We ran r²SCAN+rVV10 on C9H10ClCuNO3P (P-1, #2) and found that its field gradient Vzz (N) is -4.92 ×10²¹ V/m², its field gradient's asymmetry (N) is 0.02, its quadrupole coupling size (N) is 2.43 MHz, its highest NQR line (N) is 1.84 MHz, its field gradient Vzz (Cu) is -4.68 ×10²¹ V/m² and its field gradient's asymmetry (Cu) is 0.59.
We ran r²SCAN+rVV10 on As4 Rb4 Sr2 Ti1 (Cc, #9) and found that its nearest neighbours (Ti–As) is 2.46 Å, its nearest neighbours (Sr–As) is 3.13 Å and its nearest neighbours (Rb–As) is 3.34 Å.